[r²SCAN with spin–orbit coupling] barium ditelluride (space group Pnma, orthorhombic) (remark: The undoped crystal's own electrons and holes change the coefficient by 10 μV/K or more up to 10¹⁸ per cm³ at 600 K and up to 10¹⁹ at 900 K, and the second set's often at heavier doping and lower temperature too. Those values, of which some even have their sign reversed, hang on the gap, and on giving electrons and holes the same relaxation time. r2SCAN usually makes a gap too narrow. HSE06 gives these bands a gap of 0.76 eV): number density of carriers of each sign without doping at 300 K = 5.7e+14 cm^-3, number density of carriers of each sign without doping at 600 K = 5.4e+17 cm^-3, number density of carriers of each sign without doping at 900 K = 7.2e+18 cm^-3
[r²SCAN with spin–orbit coupling] AgBiOS (space group P4/nmm, tetragonal) (remark: The undoped crystal's own electrons and holes change the coefficient by 10 μV/K or more up to 10¹⁸ per cm³ at 600 K and up to 10¹⁹ at 900 K, and the second set's often at heavier doping and lower temperature too. Those values, of which some even have their sign reversed, hang on the gap, and on giving electrons and holes the same relaxation time. r2SCAN usually makes a gap too narrow. HSE06 gives these bands a gap of 1.12 eV): number density of carriers of each sign without doping at 600 K = 7.5e+16 cm^-3, number density of carriers of each sign without doping at 900 K = 1.5e+18 cm^-3
[r²SCAN with spin–orbit coupling] wurtzite indium arsenide (remark: The undoped crystal's own electrons and holes change the coefficient by 10 μV/K or more up to 10¹⁸ per cm³ at 300 K, up to 10¹⁹ at 600 K and up to 10¹⁹ at 900 K, and the second set's often at heavier doping and lower temperature too. Those values, of which some even have their sign reversed, hang on the gap, and on giving electrons and holes the same relaxation time. r2SCAN usually makes a gap too narrow. HSE06 gives these bands a gap of 0.36 eV): number density of carriers of each sign without doping at 300 K = 7.4e+16 cm^-3, number density of carriers of each sign without doping at 600 K = 7.5e+17 cm^-3, number density of carriers of each sign without doping at 900 K = 2.4e+18 cm^-3
[HSE06 with spin–orbit coupling] VP2 (space group C2/m): number density of carriers of each sign without doping at 300 K = 1.4e+20 cm^-3, number density of carriers of each sign without doping at 600 K = 1.9e+20 cm^-3, number density of carriers of each sign without doping at 900 K = 2.8e+20 cm^-3